DFT results

Formula, Symmetry, Theory, n(Y 4d) per atom summed over filled states, Occupied Y 4d band center relative to the Fermi level [eV], n(Mn 3d) per atom summed over filled states, Occupied Mn 3d band center relative to the Fermi level [eV], n(Sn 5s) per atom summed over filled states, Occupied Sn 5s band center relative to the Fermi level [eV]
YMnSn₂, Pbam, DFT-r2SCAN, 2.2, -2.22, 5.5, -3.27, 1.4, -7.55